Computed values

| Crystal | Symmetry | Case | Method | Remark | Result |
|---|---|---|---|---|---|
| silicon-rich hydrogenated amorphous silicon nitride (SiN:H) with 13% H (modelled as Si52N56H16) | - | one triplet O2 molecule | r2SCAN on r2SCAN+rVV10 geometries | not checked against measurements; the glass is a bond-switching model; the search can miss sites where the gas takes an electron or reacts | solution energy at the lowest site (from the free gas, negative if bound, median over 5 cells) 0.11 eV |
| amorphous In-Ga-O with In:Ga = 1:5 | - | Ga atom (bonded to 4 O; to 5 O without the defect; 2.78 Å from the defect) at interstitial H (charge -1; as a hydroxyl; nearest metals Ga at 2.6 Å, In at 2.7 Å, Ga at 2.8 Å, Ga at 2.9 Å and Ga at 3.2 Å) | HSE06 on r2SCAN geometries | such values missed their lab check; a learned potential made the glass; metals trap two of the electrons, and in HSE06 such forms are almost never as stable as charge +1; includes a lasting rearrangement of the glass | quadrupole coupling C_Q of ⁷¹Ga 27.1 MHz |
| CdF2(111) | - | reaction CdCl2* → Cd vacancy + CdCl2(g) at a top Cd atom (originally bonded to 7 F), 1.50 nm² surface cell | RPBE//r2SCAN+rVV10 | not checked against measurements | desorption energy of the etch product 1.89 eV |
| InGaZnO4 (R3m) with [I_O] = 7.7×10²⁰ cm⁻³ (1.56% of all O sites) | - | layered crystal, Ga and Zn never sharing a layer, neutral dopant supercell, site bonded to 1 Ga and 3 Zn, cell not relaxed after doping (undoped r2SCAN lattice), no spin-orbit | DFT (r2SCAN) | the same calculation in HSE06 missed its lab check | Fermi level above the valence band edge 2.766 eV; rise of the absorption edge 1.025 eV; optical effective mass of the electrons 0.380 m_e; unscreened plasma energy 1.67 eV |
| zinc-blende ZnS | F-43m | vacancy of S, charge -2, atom: Zn with 1 Zn at 2.41 Å and 3 S at 2.44 to 2.72 Å, 1.9 Å from the defect | HSE06 ΔSCF on r2SCAN geometries | such values missed their lab check, which had only other elements | core-level Zn 2p binding-energy shift (relative to the perfect crystal) -1.45 eV |
| Cl diffusion along the Σ11 symmetric tilt grain boundary of fcc Cu with boundary plane (332) and tilt axis [1-10] | - | - | DFT (PBEsol) | the same calculation in r2SCAN missed its lab check | energy of the substitutional Cl above the most stable state of Cl there 0.00 eV; energy of the pair of substitutional Cl and a vacancy on Cu sites above the most stable state of Cl there 0.24 eV; energy of the Cl interstitial or interstitialcy above the most stable state of Cl there 0.64 eV |
| m-O2Zr | - | titanium atom occupying a zirconium lattice site (Ti_Zr), N↑ − N↓ equivalent to 0 μB at q = 0 and 1 μB at q = -1 | HISS | such values missed their lab check | vertical emission energy if radiative (electron capture at charge 0) 1.05 eV; vertical photoionization energy (electron release from charge -1) 3.37 eV |
| V_O defect in the interface region of HfO2 on GaAs(110) | - | 0.0 Å into the GaAs from interface 1, the upper (110) face of GaAs against HfO2, total charge +1, reaction: H in the O vacancy → the vacancy + H on a nearby anion | HISS + transition-state theory with a kT/h prefactor | one path at one site in one model; not checked against measurements | log10 of the zero-point-corrected forward rate per second (at 125 °C) -8.7; log10 of the zero-point-corrected forward rate per second (at 400 °C) 0.3; log10 of the zero-point-corrected reverse rate per second (at 125 °C) 5.4; log10 of the zero-point-corrected reverse rate per second (at 400 °C) 8.7 |
| HfO4Si | I41/amd | yttrium atom occupying a hafnium lattice site complexed with a nitrogen atom occupying an oxygen lattice site (Y_Hf–N_O), charge 0, spin 1, about Cs symmetry, nucleus: O with 1 Si at 1.60 Å and 2 Hf at 2.12 to 2.27 Å, 2.7 Å from the atom with the most spin, mean of 2 alike | DD-PBE0 on HSE06 geometries | the sign means little, as η is near 1 | quadrupole coupling eQVzz/h of ¹⁷O -2.53 MHz |
| amorphous Ga-Zn-O with Ga:Zn = 1:2 | - | Zn atom (bonded to 4 O at 1.90 to 2.07 Å), defect-free quenched configuration #4 | LAK on r2SCAN geometries | such values missed their lab check; a learned potential made the glass | quadrupole coupling C_Q of ⁶⁷Zn 32.4 MHz |
| *CHC(CF3)O + *O → *CC(CF3)O + *OH on Ir(100) | - | - | r2SCAN+rVV10//rev-vdW-DF2 | the same calculation in rev-vdW-DF2 missed its lab check | activation barrier from the separately adsorbed reactants 0.71 eV |
| amorphous Ga-Zn-O with Ga:Zn = 1:5 | - | Ga atom (with a share of the trapped electrons; neighbours O at 1.87, 1.89 and 1.89 Å; nearest metal Zn at 2.41 Å; 1.49 Å from the defect) at an O vacancy with one H 2.3 Å away (charge -1; as H on metal; the missing O was bonded to 1 Ga and 3 Zn; the metals nearest to the vacant site are Zn at 1.3 Å, Ga at 1.5 Å, Zn at 2.0 Å, Zn at 2.4 Å and Zn at 3.5 Å) | DFT (r2SCAN) | not checked against measurements; a learned potential made the glass; metals trap two of the electrons, and in HSE06 such forms are almost never as stable as charge +1; without the cell's charged background, about 0.2 eV higher per unit of positive charge; with the core hole its sign may differ | initial-state Ga 1s binding-energy shift (relative to its element's mean in the defect-free film) -0.31 eV; initial-state Ga 1s binding-energy shift (relative to the same atom without the defect) 0.25 eV |
| diamond cubic Si | Fd-3m | fluorine in an interstitial position complexed with a zinc substitutional (F_i–Zn_Si), N↑ − N↓ equivalent to 1 μB at q = 0 and 0 μB at q = -1 | HISS | such values missed their lab check | vertical emission energy if radiative (electron capture at charge 0) 0.55 eV; vertical photoionization energy (electron release from charge -1) 1.02 eV; vertical emission energy if radiative (hole capture at charge -1) 0.40 eV; vertical photoionization energy (hole release from charge 0) 0.87 eV |
| gas-phase dissociation MoO2(NH2)(iPr-amd) → MoO(NH2)(iPr-amd) + O | - | iPr-amd: N,N'-diisopropylacetamidinato | ωB97M-V//ωB97X-D3(BJ) | not checked against measurements | bond dissociation energy at 0 K 5.45 eV |
| bare NiSi (010) substrate (Pnma axes, b < a, c) | - | surface Ni atom (bonded to 4 Si, and to C and Ni of the adsorbate; 0.3 Å above the adsorbate-free surface's top heavy atom) beside intact adsorbed Ni(CO)4, at a coverage of 0.89/nm² | PBEsol ΔSCF on r2SCAN+rVV10 geometries | its lab check passed, but had no case like this; the thin slab distorts; the surface is metastable, as it has a lower form; partly dissociated, with a bond stretched by over 18%; its calibration, in a metal, may not carry over; at best metastable, as a reacted form is lower | core-level Ni 2p3/2 binding energy (from the Fermi level, calibrated to one measured line) 853.72 eV |
| self-trapped holes (a peroxide at charge +2) in amorphous InGaZnO4 (cooled at 3 K/ps) | - | on atoms within a few Å of an O site at the top of the valence band, originally bonded to Ga at 1.86 Å, Zn at 2.01 Å, Ga at 2.08 Å, Zn at 2.16 Å | HISS | a learned potential made the glass; not checked against measurements, and a related check on crystals missed; a single hole may be bound too weakly; one site in one model; includes a lasting rearrangement of the glass | transition level below conduction band (+2/+1) 1.54 eV; transition level above valence band (+2/+1) 1.94 eV |
| B2Zr | P6/mmm | potassium atom occupying a zirconium lattice site (K_Zr) | RPBE on r2SCAN geometries | not checked against measurements; may not be converged with the cell's size | solution energy (against bulk K and bulk Zr) 7.44 eV |
| zinc-blende AsGa | - | gallium vacancy complexed with a nitrogen atom occupying an arsenic lattice site (V_Ga–N_As), charge -3, C3v symmetry, local vibrational mode: the highest of 2, 2-fold degenerate | DFT (r2SCAN) | - | isotope shift of the harmonic wavenumber (¹⁵N in place of ¹⁴N at the defect's N) -19.2 cm-1 |
| clean (10-10) facet of AlN | - | ordered monolayer of the sulfonic acid C8H18O3S (R-SO3H → RSO3* + H*, R = octyl, H* on a surface anion), molecules packed at 3.24 per nm², 1 to a cell | r2SCAN+rVV10 on rev-vdW-DF2 geometries | not checked against measurements | reaction energy per molecule (from the uncoated surface and the gas, negative if favourable) -5.87 eV |
| clean (2×2)-reconstructed InP(111)A surface | - | neutral As atom on P's site, 1.80 nm² surface cell | r2SCAN+rVV10 | this method missed its lab check | segregation energy from the sixth atomic layer to the second atomic layer (a fourfold site) (negative if favourable) -0.09 eV; segregation energy from the sixth atomic layer to the second atomic layer (a threefold site) (negative if favourable) -0.23 eV; segregation energy from the sixth atomic layer to the fourth atomic layer (negative if favourable) -0.03 eV |
| free-standing (001)-cut membrane of rutile-structured TiO2 (P42/mnm) comprising 10 cationic layers | - | 2×2 supercell, on each face 2 × (3 O → 2 N) per 84 Å² | one-shot HSE06 on r2SCAN+rVV10 orbitals and geometries | not checked against measurements; these methods wrongly put other TiO2 phases below rutile | energy relative to the bulk rutile (P42/mnm) phase and free NH3 and H2O at 0 K 787.8 meV per cation |
| aqueous oxidation of the Ge-Ge bond of GeH3-GeH3 (a cluster model of germanium) by H2O2 with HCl | - | extra explicit H2O: 3, etchant: 1 M and preassociated, oxidation: single-step | r2SCAN-D4/SMD//B3LYP-D4 | this method missed its lab check | Gibbs energy of the reactant complex relative to the separated reactants (25 °C) 26.2 kJ/mol; Gibbs energy of the transition state relative to the separated reactants (2 Ge-O bonds form, Ge-Ge breaks, O-O breaks and H transfer, 25 °C) 99.0 kJ/mol; Gibbs energy of the product complex relative to the separated reactants (25 °C) -333.8 kJ/mol |
| OH⁻-mediated Si–O bond scission in aqueous Si(CH2Cl)(CH3)2-OSiH3 (a molecular model of a silylated oxide or low-dielectric-constant film) | - | 3 additional explicit H₂O, etchant at 1 mol L⁻¹, associative reaction path | ωB97M-V/C-PCM//B3LYP-D4 | this method missed its lab check; the change with temperature is unreliable | log10 of the Eyring rate per bond in s⁻¹ (80 °C, 1 mol/L of etchant) 2.2 |
| Mg3CdTe4 | P-43m | Fe on Cd's site, an ordered alloy | hybrid DFT (HSE06) | this method missed its lab check | highest stable charge 1 e; lowest stable charge -1 e |